DFT results

| Compound | Case | Method | Remark | NQCC C_Q for ²H [MHz] | Electric field gradient asymmetry parameter |
|---|---|---|---|---|---|
| InGaZnO₄ (amorphous) | H atom (neighbours In at 1.78 Å (which has 4 O), In at 2.03 Å (5 O); nearest O at 2.47 and 2.73 Å) at an O vacancy holding one H (charge +1; as H on metal; the missing O was bonded to 3 In; nearest metals In at 2.0 Å, In at 2.1 Å, In at 2.3 Å, Zn at 3.1 Å and In at 3.1 Å) | r2SCAN | such values missed their lab check, which had only other elements; a learned potential made the glass | 0.063 | 0.23 |
| amorphous Ga-Zn mixed oxide with a molar Ga-to-Zn ratio of 1:2 | H atom (neighbours Ga at 1.52 Å (which has 3 O), Zn at 2.23 Å (4 O); nearest O at 2.11 and 2.54 Å) at interstitial H (charge -1; as H on metal; nearest metals Ga at 1.5 Å, Zn at 2.2 Å, Zn at 2.3 Å, Zn at 2.9 Å and Zn at 3.4 Å) | LAK on r2SCAN geometries | such values missed their lab check, which had only other elements; a learned potential made the glass; usually not the lowest form at this charge | 0.083 | 0.09 |